First-principles data

formula; case; method; remark; NQCC C_Q for ¹⁷O [MHz]; asymmetry parameter of the nuclear quadrupole interaction
low-density a-InGaZnO4 (ρ = 4.75 g/cm³); "O atom (bonded to 3 Ga and 1 Zn; 2.71 Å from the defect) at an O vacancy (charge +2; the missing O was bonded to 1 In, 1 Ga and 1 Zn; nearest metals Zn at 2.0 Å, In at 2.3 Å, Ga at 2.9 Å, Zn at 3.2 Å and Ga at 3.3 Å)"; r2SCAN; "such values missed their lab check; a learned potential made the glass"; 1.86; 0.41